According to r2SCAN+rVV10, AgRe₃Se₅ [No. 2] has a calculated min. direct gap of 0.57 eV.
According to DD-r2SCANH with spin-orbit coupling, Cs2PtF6 [P-3m1] has a calculated E_gap of 7.68 eV.
According to DFT-PBE, ThIr₂B₂ [No. 70] has a formation energy of -0.73 eV per atom.
According to DFT (r2SCAN), PbTiO₃ [No. 160] has a crystal density of 8.02 g/cm^3, a ΔE vs. competing phases of 12 meV per atom and a crystal binding energy relative to isolated atoms of 5.74 eV per atom. Experiment gives PbTiO3 (tetragonal, P4mm) a density of 7.999 g/cm³ (single crystal).
At the VASP (HSE06 single points, Freysoldt) level, the isolated Ti center in Y₂O₃:Ti for Δμ(O) = −3.3 eV shows an E_rel (first electron) of 1.00 eV, an optical depth of the first trapped electron of 3.00 eV and an E_B of 0.000 eV.
According to VASP (PBEsol), WS₂ incorporating 30% MoS₂ and 10^20.56 niobium atoms per cm³, grown at 900 °C with anion share 0.75 under a hydrogen pressure of 10^−4 bar and subsequently heat-treated at 550 °C (remark: hydrogen from H2 or its compound with the anion, whichever gives it the lower chemical potential; in holes, at the solubility limit) has a common logarithm of the doping limit per cubic centimetre of 20.79.
At the r2SCAN+rVV10 level, TbScBr2Cl4 [P42nm] shows a formation energy of -2.38 eV per atom.
At the r2SCAN, with faces that a learned potential relaxed and DFT didn't level, Ir₃Zn [No. 139] shows a formation energy of a 5 nm nanoparticle from MLIP-relaxed slabs (no DFT relaxation) of 0.218 eV per atom.
At the DD-r2SCANH with spin-orbit coupling level, RbLiWO4 [I-4] shows a calculated E_gap of 8.82 eV.
At the r2SCAN+rVV10 level, a (100) slab of NbOF₃ [No. 63] shows a VBM depth below vacuum of 9.99 eV.
According to DFT-PBE, AcIr [No. 221] has a formation energy of -0.40 eV per atom.
According to our DFT code (r2SCAN), 10^17.45 cm⁻³ Mg-doped GaSe from growth at 750 °C and anion share 1 (remark: in holes, at the solubility limit) has a common logarithm of the doping limit per cubic centimetre of 16.20.
According to DFT (r2SCAN), ScReB₄ [No. 65] has a crystal density of 7.87 g/cm^3, a ΔE vs. competing phases of 83 meV per atom, a crystal binding energy relative to isolated atoms of 6.68 eV per atom and a N(E_F) of 0.29 per eV per atom.
At the DFT-PBE level, a (110) slab of SrNiSn₂ [No. 63] (spin-restricted) shows a surface energy σ of 0.64 J/m2.
At the a learned potential, on slabs that it relaxed and DFT didn't level, Ca₂CuGaC₆ [No. 187] shows a weighted surface energy ⟨γ⟩ from the Wulff construction (slabs optimised with an ML potential, not with DFT) of 1.07 J/m2, a surface area share of the dominant form in the equilibrium morphology (slabs relaxed by ML potential, not DFT) of 52 %, a Wulff shape flatness (MLIP-relaxed slabs, no DFT relaxation) of 3.43, an elongation of the equilibrium crystal shape from slabs relaxed with a machine-learned potential rather than DFT of 1 and an ECS sphericity from MLFF-relaxed slabs without DFT relaxation of 0.73.
At the DFT (r2SCAN) level, a (11-22) slab of Mg₃Au [No. 194] shows a WF of 3.59 eV.
According to our DFT code (PBEsol), Si: the Si(001) surface with 1 C, 2 O and 3 H added, structure cddf4f has an energy difference ΔE with respect to the starting configuration of -0.34 eV.
According to band alignment in G0W0 (on r2SCAN's bands), a (100) slab of defect chalcopyrite HgGa₂S₄ has an IP (G0W0) of 8.05 eV and an EA (G0W0, most stable surface) of 5.01 eV.
At the DFT code (LDA) level, hydrogen at 260 °C in aluminum with 100 vacancies per million lattice sites shows an E_m of 0.164 eV, a binding energy to the trapping centre of 0.338 eV, a log10 of the apparent diffusion coefficient in m²/s of -8.344 and a log10 of the permeability in mol m⁻¹ s⁻¹ Pa^(−1/2) of -13.19.
At the vdW-DF3-opt2 level, PdS₆Cl₂ [No. 14] shows a volume per atom of 27.4 A^3/atom.
At the VASP (PBEsol) level, WS2, doped with 10^20.7 cm⁻³ Ta, grown at 600 °C with anion share 0.85 and 10^−3.5 bar of hydrogen, annealed at 425 °C (remark: hydrogen from H2 or its compound with the anion, whichever gives it the lower chemical potential; an upper limit) shows a compensating charge density (log10 of the value in cm⁻³) of 12.
At the r2SCAN+rVV10 level, a (331) slab of YScPd₂ [No. 225] shows a surface energy σ of 1.47 J/m2.
According to hybrid DFT (HSE06), threefold vacancy beside Ti and Sr in HfO2 at Δμ(O) = −2 eV (remark: Fermi level 2 eV below the conduction edge) has a defect formation energy (DFE) of 1.85 eV.
At the DFT-PBE level, BaNiP [P63/mmc] shows a formation energy of -0.78 eV per atom.
According to DFT (r2SCAN), YPtAl [No. 62] has a formation energy of -1.24 eV per atom.
At the DFT (r2SCAN) level, the (102) surface of LaCuAs2 [P4/nmm] (remark: on (102), nearest to As and La) shows an E_a(NH₃* dissociation, r2SCAN) of 0.82 eV, a r2SCAN transition-state energy for NH₃ dissociation of -0.05 eV and a r2SCAN final-state (FS) energy of NH₃ split into neighbouring adsorbates of -0.99 eV.
At the DFT-PBE level, BaTh₃Si₄ [No. 59] shows a volume per atom of 27.7 A^3/atom.
At the DFT (r2SCAN) level, LaAlSi3O9 [P-6c2] shows a formation energy of -3.22 eV per atom.
At the DFT code (PBEsol) level, Cu: the Cu(111) surface with 3 O and 3 H added, structure d007ba shows an energy difference ΔE with respect to the starting configuration of -0.15 eV.
At the hybrid DFT (HSE06) level, Cd3O2Cl2 [P21/c] shows a calculated min. direct gap of 2.84 eV.
At the r2SCAN+rVV10 level, LiLa2Ru [Fm-3m] shows a crystal density of 6.76 g/cm^3, a ΔE vs. competing phases of 132 meV per atom, a crystal binding energy relative to isolated atoms of 4.28 eV per atom and a N(E_F) of 0.61 per eV per atom.
According to rev-vdW-DF2, Tm₂SiI₂ [No. 166] has a volume per atom of 30.8 A^3/atom.